First-principles data

Task: estimate the r2SCAN result for V<sub>4</sub>Ru<sub>3</sub>Ge (space group Im-3m, no. 229).
Answer: net magnetic moment 0.69 μB/atom